Simulation summary

- ScPd2Ga4 (R-3m, rhombohedral), under uniaxial strain of -2% in the [11-20] direction: GGA-PBEsol density of states within about 0.2 eV of the Fermi energy 0.340 states/eV per atom, energy relative to the unstrained structure 2.348 meV per atom, uniaxial stress (+ tensile, − compressive) -2.276 GPa
- InYZn (P-62m, hexagonal): r²SCAN density of states within about 0.2 eV of the Fermi energy 0.361 states/eV per atom
- Ti2CoPtSi2 (R3m, rhombohedral), lattice parameters set to Ti2CoNiSi2 values: MN15-L density of states within about 0.2 eV of the Fermi energy 0.500 states/eV per atom
- RuCoSi (P4/nmm), +3% biaxial strain in the (001) plane: r2SCAN-L density of states within about 0.2 eV of the Fermi energy 0.828 states/eV per atom, spin polarisation in the vicinity of the Fermi level 29.23 %, highest spin moment of any atom 0.680 Bohr magnetons
- ordered InP0.2As0.8 (R-3m, rhombohedral): WC (remark: doubtful) density of states within about 0.2 eV of the Fermi energy 0.517 states/eV per atom
- IrNiSi (P4/nmm, tetragonal): HSEsol density of states within about 0.2 eV of the Fermi energy 0.570 states/eV per atom
- TiAu4 (I4/m), +1% uniaxial strain along [100]: HSE density of states within about 0.2 eV of the Fermi energy 0.317 states/eV per atom, energy relative to the unstrained structure 0.368 meV per atom, uniaxial stress (+ tensile, − compressive) 0.800 GPa
- Ti3SbO2 (P-3m1): r²SCAN density of states within about 0.2 eV of the Fermi energy 0.795 states/eV per atom
- Ti2Rh (I4/mmm, tetragonal): HSE density of states within about 0.2 eV of the Fermi energy 0.303 states/eV per atom, average electron speed at the Fermi level 5.623 10⁵ m/s
- MoSi2 (Cmcm, orthorhombic): r²SCAN density of states within about 0.2 eV of the Fermi energy 0.350 states/eV per atom
- MnCoFe2 (P4/mmm, tetragonal): MS0 density of states within about 0.2 eV of the Fermi energy 0.695 states/eV per atom, average electron speed at the Fermi level 3.187 10⁵ m/s, spin polarisation in the vicinity of the Fermi level -17.94 %, highest spin moment of any atom 2.664 Bohr magnetons
- Co2Ga2Se5 (P-3m1, trigonal), lattice parameters set to Mn2Ga2Se5 values: BEEF-vdW density of states within about 0.2 eV of the Fermi energy 0.416 states/eV per atom, highest spin moment of any atom 1.121 Bohr magnetons
- Pb2CuO2Cl2 (I4/mmm): rev-vdW-DF2 density of states within about 0.2 eV of the Fermi energy 0.151 states/eV per atom
- Pd3Cu3Ga2 (Pmmm, orthorhombic): HSE density of states within about 0.2 eV of the Fermi energy 0.179 states/eV per atom, VRH shear modulus G 56.67 GPa, isotropic Young's modulus in the Voigt–Reuss–Hill (VRH) scheme 150.8 GPa, ν_VRH 0.331, aggregate compressional wave velocity VP 4.759 km s⁻¹, isotropic aggregate VS 2.394 km s⁻¹
- NiCuAg (Imma, orthorhombic), at 4.5 GPa: r²SCAN density of states within about 0.2 eV of the Fermi energy 0.673 states/eV per atom
- V2MoTe6 (C2/m), +0.75% uniaxial strain along [100]: rVV10 density of states within about 0.2 eV of the Fermi energy 0.447 states/eV per atom, energy relative to the unstrained structure 0.095 meV per atom, uniaxial stress (+ tensile, − compressive) 0.174 GPa
- Nb3Ni4 (I4/mmm, tetragonal), (110)-plane biaxial strain: +1.5%: r²SCAN density of states within about 0.2 eV of the Fermi energy 0.617 states/eV per atom, energy relative to the unstrained structure 6.463 meV per atom, half-trace of the in-plane stress tensor (compression negative) 5.190 GPa
- V3PdCu (I4mm), +3% biaxial strain in the (001) plane: GGA-PBEsol density of states within about 0.2 eV of the Fermi energy 0.878 states/eV per atom, energy relative to the unstrained structure 16.75 meV per atom, half-trace of the in-plane stress tensor (compression negative) 6.978 GPa
- MgCeRu2P2 (P-3m1): GGA-PBEsol density of states within about 0.2 eV of the Fermi energy 0.998 states/eV per atom
- CoPdNi3 (Imm2, orthorhombic): r2SCAN-L density of states within about 0.2 eV of the Fermi energy 1.247 states/eV per atom, spin polarisation in the vicinity of the Fermi level -76.31 %, highest spin moment of any atom 1.855 Bohr magnetons
- NbMoCr3C2 (Cm, monoclinic), under uniaxial strain of -1% in the [001] direction: HSE (remark: doubtful: the average over energy may be far from the value at the Fermi level itself, and can even change the other way) density of states within about 0.2 eV of the Fermi energy 0.392 states/eV per atom
- MnNbS4 (P2/m, monoclinic): rev-vdW-DF2 density of states within about 0.2 eV of the Fermi energy 0.434 states/eV per atom, spin polarisation in the vicinity of the Fermi level -64.91 %, highest spin moment of any atom 2.208 Bohr magnetons
- Zr4N3 (Cmmm, orthorhombic): BLYP density of states within about 0.2 eV of the Fermi energy 0.429 states/eV per atom
- beta-ZrSi (Cmcm, orthorhombic), under uniaxial strain of -3% in the [001] direction: GGA-PBEsol density of states within about 0.2 eV of the Fermi energy 0.259 states/eV per atom, average electron speed at the Fermi level 5.089 10⁵ m/s, energy relative to the unstrained structure 9.830 meV per atom, uniaxial stress (+ tensile, − compressive) -6.236 GPa